Computed values

With DD-PBE0, we obtain for (N2)_i in amorphous In–Ga–Zn–O (In:Ga:Zn = 2:1:2) (average over sites adjacent to voids) (remark: a learned potential made the glass; not checked against measurements; a lower hop is often missed; one hop doesn't show how mobile it is) a lowest single-hop barrier (charge 0, N2 moves to another place) of 1.34 eV.
Calculations on the recoil ejection of Ga from the surface of restructured bare β-Ga2O3(010) surface (recoil of an Ga lying 0.29 Å below the topmost atom (4 Ga-O bonds to the surface) at 25° to the outward normal, random open azimuth, 1.37 nm² supercell at 0 K) with r2SCAN meta-GGA (remark: not checked against measurements) yield a frozen-atom removal energy (to take neutral Ga far away with every atom frozen) of 11.19 eV.
Calculations on the gas-phase reaction LaCp2Cl → LaCp2 + Cl with a collision-limit estimate on ωB97M(2)//PBE0-D3(BJ) (remark: not checked against measurements) yield a log10 of an upper bound on the high-pressure rate constant in s⁻¹ (200 °C) of -41.0, a log10 of an upper bound on the high-pressure rate constant in s⁻¹ (300 °C) of -30.9 and a log10 of an upper bound on the high-pressure rate constant in s⁻¹ (400 °C) of -23.8.
Calculations on Hf at the Si position adjacent to Ge at the Si position in low quartz (silica) (charge -1, spin 1/2, about C1 symmetry, nucleus: O with 1 Si at 1.59 Å and 1 Ge at 1.83 Å, 1.83 Å from the atom with the most spin) with HSE06 hybrid DFT (remark: a lower, rearranged state exists) yield a principal ¹⁷O hyperfine value (smallest in size) of -119 MHz, a principal ¹⁷O hyperfine value (middle in size) of -119 MHz, a principal ¹⁷O hyperfine value (largest in size) of -179 MHz and a core-polarization part of the isotropic ¹⁷O hyperfine coupling of 14.7 MHz.
Calculations on H2* → 2 H* on MeCp-precovered Rh(111) (2.5 MeCp nm⁻²) (slab cell with a surface area of 1.57 nm²) with RPBE//rev-vdW-DF2 (remark: any barrier to entering the layer is left out; no saddle, as the path falls straight to the products) yield an energy of the proposed path's top relative to the gas-phase reactant of 0.36 eV.
Calculations on the decomposition of chemisorbed or physisorbed HfI3 to surface-bound HfI2 and I on Hf/N-terminated HfN(100) with harmonic transition-state theory on r2SCAN+rVV10//rev-vdW-DF2 (remark: the same calculation in rev-vdW-DF2 missed its lab check on barriers) yield a log10 of the forward rate constant in s⁻¹ (200 °C) of 9.6, a log10 of the forward rate constant in s⁻¹ (300 °C) of 10.1, a log10 of the forward rate constant in s⁻¹ (400 °C) of 10.5 and a log10 of the backward rate constant in s⁻¹ (300 °C, per site at unit coverages) of 9.1.
Calculations on an N atom (bonded to C and W, and to Si of the surface) of intact adsorbed W(NtBu)2(NMe2)2 on bare (0001) face of beta-Si3N4 (adsorption density 0.67 nm⁻²) with HSE06 ΔSCF on r2SCAN+rVV10 geometries (remark: not checked against measurements; the surface is metastable, as it has a lower form; partly dissociated, with a bond stretched by over 18%; less sure, as electrons probably drifted into a level that the hole pulls down) yield a core-level N 1s binding-energy shift (relative to N bonded to C and W in gaseous W(NtBu)2(NMe2)2) of 0.72 eV.
With HSE06 hybrid DFT, we obtain for a H interstitial defect adjacent to vanadium at the Si position in 4H-silicon carbide (4H structure, spin-1 center with net charge -2, k site of the Si sublattice, roughly Cs symmetry) a net spin on all the C atoms of 0.02 electrons, a net spin on all the H atoms of 0.06 electrons, a net spin on all the Si atoms of 0.10 electrons and a net spin on all the V atoms of 1.82 electrons.
With HSE06 hybrid DFT, we obtain for Ge on Zr's site next to Nb on Zr's site in monoclinic ZrO2 [P21/c] (charge -2, spin 1/2, about C1 symmetry, nucleus: Zr with 7 O at 2.05 to 2.28 Å, 3.42 Å from the atom with the most spin) (remark: hardly checked against measurements for such a metal; the isotropic part lacks core polarization) an axial ⁹¹Zr hyperfine coupling b (A∥ = a + 2b) of -0.52 MHz.
Calculations on the gas-phase reaction W(CO)5(NCMe) → W(CO)4(NCMe) + CO (NCMe: acetonitrile) with a collision-limit estimate on ωB97M-V//PBE0-D3(BJ) (remark: not checked against measurements) yield a log10 of an upper bound on the high-pressure rate constant in s⁻¹ (200 °C) of -0.1, a log10 of an upper bound on the high-pressure rate constant in s⁻¹ (300 °C) of 3.1 and a log10 of an upper bound on the high-pressure rate constant in s⁻¹ (400 °C) of 5.4.
Calculations on a surface Mg atom (bonded to 5 O, and to Cl of the adsorbate; level with the adsorbate-free surface's top heavy atom) beside the adsorbed product of the step Si2Cl6 → SiCl3* + SiCl3* (SiCl3 = trichlorosilyl) on clean MgO(100) (adsorption density 0.71 nm⁻²) with PBEsol ΔSCF on r2SCAN+rVV10 geometries (remark: its lab check passed, but had no case like this; its calibration, in a metal, may not carry over; the product may have lower forms) yield a core-level Mg 2p3/2 binding energy (from the vacuum level of the adsorbate-free surface, calibrated to one measured line) of 53.88 eV.
Calculations on B on Ga's site next to a vacancy of Ga in zinc-blende GaAs [F-43m] (charge -1, Cs symmetry, local vibrational mode: the 3rd highest of 3) with PBEsol at r2SCAN's lattice yield a harmonic wavenumber (64-site cell, one k-point) of 480 cm-1.
With HSE06 on r2SCAN geometries, we obtain for the P vacancy at the P-core 90° Shockley partial in indium phosphide (InP) [F-43m] (Burgers vector 1/6⟨112⟩, line along ⟨110⟩, glide plane (111), core structure: glide set, with the double-period reconstruction, one defect per 16.7 Å of line) (remark: not checked against measurements; includes the potential of a charged line, which depends on the cell; a neighbour fills the vacancy at the core or in the bulk) a transition level above the bulk valence band (-1/-2, at the core) of 1.28 eV.
Calculations on Ta substituting for Cu at the (211) twin boundary in θ-CuAl2 (1.36 solute atoms per nm²) with r2SCAN + Landauer transport (remark: this method missed its lab check on pure metals' clean boundaries; may include another fault beside the boundary; a lower, rearranged form isn't counted; may not be converged) yield a specific resistance added to the clean boundary's of 0.174 fΩ m², a specific resistance of 1.09 fΩ m², a mean electron reflection probability of 50.9 % and a Landauer conductance per area of 0.4676 ×10¹⁵ S/m².
Calculations on t-PbZr0.5Ti0.5O3(001) (space group P4mm) between Ir-terminated IrAl(001) electrodes in short circuit (17 cation planes thick, ending in PbO, ordered alloy, CsCl-type IrAl strained to fit the film, abrupt single-domain model) with LDA on r2SCAN+rVV10 geometries (remark: the same calculation in HSE06 missed its lab check; the electrode is strained by up to 5.7%) yield an electron barrier (interface that the polarization points away from) of 0.97 eV, an electron barrier (interface that the polarization points toward) of 0.98 eV, a hole barrier (interface that the polarization points away from) of 1.37 eV and a hole barrier (interface that the polarization points toward) of 1.35 eV.
With LAK on r2SCAN geometries, we obtain for an O atom (bonded to 2 In and 2 Zn; 2.58 Å from the defect) at an O vacancy holding one H (charge -1; as H on metal; the missing O was bonded to 3 In and 1 Zn; nearest metals In at 1.8 Å, In at 2.1 Å, Zn at 2.2 Å, In at 2.3 Å and Ga at 3.2 Å) in amorphous phase of In-Ga-Zn-O with 2:1:1 cation stoichiometry (remark: such values missed their lab check; a learned potential made the glass; it may ionize in a larger cell; metals trap two of the electrons, and in HSE06 such forms are almost never as stable as charge +1) a quadrupole coupling C_Q of ¹⁷O of -2.56 MHz.